DFT results

Task: estimate the r2SCAN+rVV10 result for P21/c Pt5Se4(001) on Pnma CaH2(100).
Answer: shortest distance across 1.61 Å and interface dipole 1.43 eV

Task: estimate the r2SCAN+rVV10 result for barium phosphide (Ba3P2) (Pnma) (no spin).
Answer: density 4.52 g/cm³ and cohesive energy 4.00 eV/atom

Q: What does r2SCAN+rVV10 give for an Ir(111)/GaBO3(10-14) junction (remark: this method failed a lab check: work of separation)?
A: The work of separation is 0.912 J/m².

Task: estimate the r2SCAN+rVV10 result for a SrHfO3(001)/AgI(110) junction.
Answer: work of separation 0.441 J/m², shortest distance across 2.17 Å and interface dipole -0.489 eV

Task: estimate the r2SCAN result for CuAu-ordered GaAlAs2 (P-4m2).
Answer: shear modulus 46 GPa and Young's modulus 115 GPa

Q: What does r2SCAN+rVV10 give for Sc3Te4 (R3m)?
A: The shear modulus is 18 GPa and the Young's modulus is 46 GPa.

Task: estimate the HSE06+SOC result for the Al0.625Ga0.375As0.8125Sb0.1875/In0.0625Al0.9375As0.9375Sb0.0625 heterojunction, strained to In0.5625Al0.4375P (001).
Answer: electron barrier from the first layer into the second -0.142 eV, hole barrier from the first layer into the second 0.356 eV, calculated first layer's gap 1.64 eV and calculated second layer's gap 1.85 eV

Task: estimate the HSE06+SOC result for the In0.75Al0.25As0.3125P0.125Sb0.5625/Hg0.3125Cd0.4375Mg0.25Te heterojunction, strained to MgSe0.1875Te0.8125 (110).
Answer: hole barrier from the first layer into the second 0.318 eV, calculated first layer's gap 0.211 eV and calculated second layer's gap 1.02 eV

Q: What does r2SCAN give for MnMoV4 (P4/mmm)?
A: The density is 7.32 g/cm³, the energy above competing phases is 28 meV/atom, the cohesive energy is 4.69 eV/atom and the states at Fermi level is 0.91 per eV per atom.

Task: estimate the r2SCAN result for Sc5Si3 (P63/mcm) (partner: Cu(001), face: (1 0 0)).
Answer: work of adhesion to Cu(001) by r2SCAN 2.51 J/m² and wetting ratio with Cu(001) by r2SCAN 0.719

Q: What does r2SCAN+rVV10 give for a SrTiO3(110)/MgAl2O4(110) junction?
A: The work of separation is 2.72 J/m², the shortest distance across is 1.81 Å and the interface dipole is -0.314 eV.

Task: estimate the r2SCAN with HSE06 band edges result for a SrTi gate electrode on amorphous HfO2 (remark: a learned potential made the glass; doubtful).
Answer: hole barrier 4.61 eV

Q: What does r2SCAN+rVV10 with HSE06 band edges give for Ca3VN3(001) covered by CuTe(001) (remark: this method failed a lab check: a barrier's change between two metals on one substrate)?
A: The electron barrier is 0.413 eV and the hole barrier is 1.49 eV.

Task: estimate the r2SCAN+rVV10 with HSE06 band edges result for a film of La2Si2O7(011) on AlInP2(100) [zincblende (110)], coincidence cell 2.
Answer: valence offset (film less substrate) -2.24 eV and conduction offset (film less substrate) 2.52 eV

Q: What does r2SCAN+rVV10 with HSE06 band edges give for ZnSb2O6(101) covered by Cu3Al(100) (remark: this method failed a lab check: a barrier's change between two metals on one substrate)?
A: The electron barrier is -0.256 eV and the hole barrier is 3.07 eV.

Task: estimate the r2SCAN+rVV10 with HSE06 band edges result for Fm-3m Xe(100) on P63/mmc BaAgP(10-10).
Answer: valence offset (film less substrate) -4.85 eV and conduction offset (film less substrate) 1.38 eV

Q: What does r2SCAN+rVV10 with HSE06 band edges give for a film of AlAs(110) on Cu3TaSe4(110)?
A: The valence offset (film less substrate) is 0.0418 eV and the conduction offset (film less substrate) is -0.373 eV.

Q: What does r2SCAN give for MgZrO3 (R-3)?
A: The bulk modulus is 156 GPa.

Q: What does r2SCAN give for N2Zr5 (C2/c)?
A: The density is 6.62 g/cm³, the energy above competing phases is 17 meV/atom, the cohesive energy is 6.60 eV/atom and the states at Fermi level is 0.58 per eV per atom.

Task: estimate the r2SCAN+rVV10 result for P4/mbm V3B2(100) on I-42d MgSiAs2(101) (remark: this method failed a lab check: work of separation).
Answer: work of separation 3.07 J/m²

Task: estimate the r2SCAN+rVV10 result for a Pt(100)/TiO(20-1) junction.
Answer: work of separation 4.37 J/m², shortest distance across 2.39 Å and contact potential 3.01 eV

Q: What does r2SCAN+rVV10 give for an Al(100)/Ca2AsI(10-14) junction (remark: this method failed a lab check: work of separation)?
A: The work of separation is 0.711 J/m².

Q: What does r2SCAN+rVV10 give for a V3B4(110)/GeF2(011) junction?
A: The shortest distance across is 1.79 Å and the interface dipole is -0.719 eV.

Task: estimate the r2SCAN+rVV10 result for a PbI2(0001) [4H polytype]/BaAl2O4(0001) junction.
Answer: work of separation 0.278 J/m², shortest distance across 3.17 Å and interface dipole -0.443 eV

Task: estimate the r2SCAN+rVV10 with HSE06 band edges result for a film of RbHoSe2(0001) on rhombohedral Al2O3(0001), coincidence cell 2 (remark: 4f levels left out).
Answer: valence offset (film less substrate) 4.61 eV and conduction offset (film less substrate) -1.02 eV

Q: What does r2SCAN+rVV10 give for a Ni2Ge(101)/Cu2GeTe3(010) junction?
A: The work of separation is 1.25 J/m², the shortest distance across is 2.33 Å and the contact potential is 0.288 eV.

Q: What does r2SCAN+rVV10 with HSE06 band edges give for AgGaSe2(101) covered by Zn(0001) (remark: this method failed a lab check: a barrier's change between two metals on one substrate)?
A: The electron barrier is 0.255 eV and the hole barrier is 1.13 eV.

Q: What does r2SCAN+rVV10 give for P21/c La2Si2O7(011) on P-4m2 AlGaAs2(112) [zincblende (110)]?
A: The work of separation is 0.822 J/m², the shortest distance across is 1.80 Å and the interface dipole is -1.16 eV.

Q: What does r2SCAN+rVV10 give for MoSeS on PdSe2?
A: The binding energy is 16.0 meV/Å², the spacing is 3.27 Å and the interface dipole is 0.0626 eV.

Q: What does r2SCAN+rVV10 with HSE06 band edges give for a film of GeSe(001) on Ga2Se3(010)?
A: The valence offset (film less substrate) is 0.568 eV and the conduction offset (film less substrate) is -0.156 eV.

Task: estimate the r2SCAN+rVV10 result for Pm-3m Ca3SnO(100) on Fm-3m SrTe(100).
Answer: work of separation 0.723 J/m², shortest distance across 2.44 Å and interface dipole -0.200 eV

Q: What does r2SCAN+rVV10 give for a Na2Se(111)/MgI2(0001) junction?
A: The work of separation is 0.168 J/m², the shortest distance across is 3.39 Å and the interface dipole is 0.0643 eV.